First-principles data

## α-cristobalite SiO2(101) with 2.4 OSiMe3 and 2.4 OH per nm², O atom (in C5H10O2; bonded to H and C; accepting an H bond from O) of reacted tBuCOOH (turned into C6H13O2 (with CH3 from the slab, on Si)), coverage 0.61 per nm²
r2SCAN ΔSCF on r2SCAN+rVV10 geometries results
remark: its lab check passed, but had no case like this; one of several forms of this termination; other products may be lower
core-level O 1s binding energy (from the vacuum level of the adsorbate-free surface, calibrated to one measured line): 537.95 eV
core-level O 1s binding-energy shift (relative to the substrate's own line): 0.68 eV
initial-state part of the O 1s shift (relative to the substrate's own line): 0.57 eV
final-state (screening) part of the O 1s shift (relative to the substrate's own line): 0.11 eV

## Al$_2$O$_3$(0001) (α phase, clean surface), surface O atom (bonded to 2 Al, and to C of the adsorbate; 0.1 Å above the adsorbate-free surface's top heavy atom) beside intact adsorbed hexafluorobutadiene, adsorbed at an areal density of 0.73/nm²
PBEsol ΔSCF on r2SCAN+rVV10 geometries results
remark: its lab check passed, but had no case like this
core-level O 1s binding energy (from the vacuum level of the adsorbate-free surface, calibrated to one measured line): 537.94 eV
core-level O 1s binding-energy shift (relative to the substrate's own line): 2.48 eV

## a-HfO$_2$ (6.7 OH/nm²), surface O atom (bonded to 2 H and Hf; donating an H bond to Cl, donating an H bond to O; 1.1 Å below the adsorbate-free surface's top heavy atom) beside intact adsorbed MoOCl4, adsorbed at an areal density of 0.84/nm²
PBEsol ΔSCF on r2SCAN+rVV10 geometries results
remark: its lab check passed, but had no case like this; one small patch, and a learned potential made the glass; at best metastable, as a reacted form is lower; a bond of the surface opens
core-level O 1s binding energy (from the vacuum level of the adsorbate-free surface, calibrated to one measured line): 537.35 eV
core-level O 1s binding-energy shift (relative to the substrate's own line): 2.84 eV